When a substitutional Bi impurity at the Si site (5-fold site) in barium palladium silicide BaPdSi3 in I4mm (1 out of 15) is calculated with r2SCAN+SOC, the electronic density of states near the Fermi level (within about 0.4 eV) is 0.320 states/eV per atom.